| compound | space group | case | method | remark | result | experiment |
|---|---|---|---|---|---|---|
| Au₆InPd | #139 | - | DFT-r2SCAN | - | compression modulus 147 GPa | - |
| Cs9K3Fe2W4O24 | P-3m1 | - | r²SCAN+U | the crystal is unstable | O₂ release energy -1.28 eV per molecule | - |
| Co₈Hf₆Sc₃ | #139 | - | DFT-r2SCAN | - | atomic volume 16.2 Å3/atom | - |
| GaGe₃Ni₄ | #6 | - | DFT-PBEsol | - | density 8.30 g/cc; energy relative to the most stable decomposition products 17 meV/atom; DOS(EF) 0.27 per eV per atom | - |
| Ge₆KN₁₀Si₂Te₄Zr₃₀ | #10 | - | a learned potential, on slabs that it relaxed and DFT didn't | - | weighted surface energy ⟨γ⟩ from the Wulff construction (slabs optimised with an ML potential, not with DFT) 0.48 J m⁻²; percentage area of the dominant form in the equilibrium habit, from slabs optimised with a machine-learned interatomic potential and not DFT 84 %; flatness of the Wulff construction from slabs optimized with a machine-learned interatomic potential and not with DFT 9.2; equilibrium crystal shape (ECS) elongation from MLFF-relaxed slabs without DFT relaxation 1.04; sphericity Ψ of the Wulff construction from slabs optimized with a machine-learned interatomic potential and not with DFT 0.46 | - |
| (110) NiYZn₁₁ surface | #12 | - | RPBE | on the YZn4 side of (110), next to Y and Zn | RPBE energy barrier for N₂ dissociation from the molecularly adsorbed state 2.33 eV; RPBE energy barrier for dissociative chemisorption of N₂(g) 2.03 eV; RPBE energy of N₂ fragments coadsorbed on neighboring sites 0.93 eV; N₂ dissociation TS energy (RPBE) 2.03 eV | - |
| Ge₁₆O₄₇SeTi₈ | #1 | - | DFT-HSE06 | - | calculated Eg (with SOC) 3.45 eV; energy relative to the most stable decomposition products 43 meV/atom | - |
| NH4Tl3Ge4Cl12 | P1 | - | DFT-HSE06 | - | calculated smallest valence-to-conduction band separation at the same k-point 3.55 eV | - |
| AuZr | #99 | - | DFT-r2SCAN | the magnetic order is undecided | maximum on-site magnetic moment 0.26 μB; net magnetization 0.00 T; magnitude of the spin polarisation P at the Fermi energy 0.00 %; energy gain of the FM state over the most stable alternative spin configuration -1 meV per magnetic atom | - |
| NaMg2GaTe4 | I-4 | - | DFT-HSE06 | - | calculated bandgap 2.24 eV | - |
| (111) Al₂LiMg surface | #139 | - | DFT-r2SCAN | - | work function Φ 3.83 eV | - |
| AsMn₂Te | #122 | - | DFT-r2SCAN | - | maximum on-site magnetic moment 4.17 μB; net magnetization 0.95 T; magnitude of the spin polarisation P at the Fermi energy 100 %; energy gain of the FM state over the most stable alternative spin configuration 29 meV per magnetic atom | - |
| BaO₈ | #88 | - | DFT-r2SCAN | - | density 2.52 g/cc; energy of cohesion 3.41 eV per atom | - |
| KPSn | #186 | - | DFT-r2SCAN | - | atomic volume 29.9 Å3/atom | - |
| AuBa₆Pd₃ | #11 | - | DFT-r2SCAN | - | compression modulus 21 GPa | - |
| Zn2As2O7 | P21/c | - | DD-r²SCANH with spin-orbit coupling | - | calculated bandgap 5.77 eV | - |
| ScPtGa2 | Cmcm | (112) surface | DFT-r2SCAN | - | work function Φ 4.22 eV | - |
| Co₂La₄LiNaO₁₂ | #2 | - | DFT-r2SCAN | - | atomic volume 11.8 Å3/atom | - |
| (11-216) P₄Sc₃Zr surface | #194 | - | RPBE | - | O adsorption energy (RPBE) -0.82 eV | - |
| Cu₂Mg₃ | #136 | - | DFT-r2SCAN | - | enthalpy of formation -0.08 eV per atom | - |
| La7Tl | Fm-3m | (111) surface | DFT-r2SCAN | on the La3Tl side of (111), next to La | ΔE‡_diss from CH₄(g) (r²SCAN) 0.70 eV; dissociation barrier of adsorbed CH₄ (r2SCAN) 0.88 eV; r²SCAN transition state energy for dissociative chemisorption of CH₄ 0.70 eV; CH₄ dissociated-state energy with the fragments next to each other (r2SCAN meta-GGA) -0.44 eV | - |
| PSTm | #62 | - | r²SCAN+rVV10 | - | compression modulus 95 GPa | - |
| Ge₉Mg₇O₂₄ | #3 | - | an optimally tuned hybrid (PBE-based) | - | tuned fraction of short-range exact exchange 29.3 %; WF spread Ω for the orbital used to tune the hybrid 6.39 Å² | - |
| F₂Pd | #61 | - | DFT-HSE06 | - | calculated smallest valence-to-conduction band separation at the same k-point 2.88 eV; calculated Eg (with SOC) 2.80 eV; density 5.04 g/cc; energy relative to the most stable decomposition products 14 meV/atom | F2Pd (phase not stated): density = 5.8 g/cm³ (293 K) |